With GGA-PBEsol, we obtain for Fr2I6KSc [Fm-3m] a volume of 46.0 Å³ per atom.